Computed values

| Formula | Symmetry | Case | Functional | Result |
|---|---|---|---|---|
| ordered Sr0.5Ca0.5Bi2O4 | Cm, monoclinic | - | HSE06+D3(BJ) | calculated minimum vertical band gap 3.882 eV |
| CuPtS2 | Pmna, orthorhombic | - | PBEsol | volume per atom 17.9 Å³ per atom |
| Ra2ZrTiO6 | Fm-3m | - | PET-MAD-S 1.6 (machine-learned potential) | bulk modulus 144 GPa |
| Ga2CuLa | R-3m, rhombohedral | cell parameters taken from LaAuGa2 | PBEsol | density of states within about 0.2 eV of the Fermi energy 0.491 states/eV per atom; ⟨vF⟩ 5.000 10⁵ m/s |